Calculated properties

compound; space group; system; theory; remark; result
ZrS2; -; sheet, +1.5% uniaxial strain along a shortest lattice vector; r2SCAN; -; "energy relative to the unstrained cell 2.038 meV/atom; uniaxial stress, positive in tension 1.140 N/m"
ScInAlN3; I4mm, #107; uniaxial strain ∥ [110]: -1%; PET-OMAD-S (machine-learned potential); -; "energy relative to the unstrained cell 0.846 meV/atom; uniaxial stress, positive in tension -2.653 GPa"
Ba3ZrTi2O9; P4/mmm, #123; +1.5% shear deformation between [110] and [001]; PBEsol; -; "energy relative to the unstrained cell 0.994 meV/atom; shear stress 1.599 GPa"
Zr3TiN4; R-3m, #166; +3.6% shear deformation between [1-100] and [0001]; PET-OMat-S (machine-learned potential); -; "energy relative to the unstrained cell 7.381 meV/atom; shear stress 5.657 GPa"
HgGeO3; R32, #155; -1% (0001) biaxial strain; WC; -; "energy relative to the unstrained cell 2.854 meV/atom; mean in-plane stress, positive in tension -3.917 GPa"
Zn3S2Te; P3m1, #156; under biaxial strain of +2% in the (0001) plane, other dimensions fixed; LDA; -; "energy relative to the unstrained cell 8.006 meV/atom; mean in-plane stress, positive in tension 3.084 GPa"
platinum disulphide (PtS2); P-3m1, #164; -1% (0001) biaxial strain; GFN1-xTB (tight binding); -; "energy relative to the unstrained cell 0.207 meV/atom; mean in-plane stress, positive in tension -0.179 GPa"
orthorhombic NiGe; Pnma; -1% biaxial strain in the (001) plane; PBE; doubtful; energy relative to the unstrained cell 2.209 meV/atom
α-quartz SiO2; P3221; +0.75% biaxial strain in the (11-20) plane; non-SCC DFTB (tight binding); -; "energy relative to the unstrained cell 0.287 meV/atom; mean in-plane stress, positive in tension 0.514 GPa"
Ba2ScGaO4F2; I4/mmm, #139; +1% (110) biaxial strain; WC; -; "energy relative to the unstrained cell 1.857 meV/atom; mean in-plane stress, positive in tension 2.141 GPa"
Mn2GaAlGe2; P4mm; -1.6% biaxial strain in the (110) plane; LDA; doubtful: it includes the strain energy of another functional's geometry; energy relative to the unstrained cell -4.729 meV/atom
GeSi3O8; C2, #5; -0.5% (001) biaxial strain; MACE-MPA-0 (machine-learned potential); -; "energy relative to the unstrained cell 0.137 meV/atom; mean in-plane stress, positive in tension -0.275 GPa"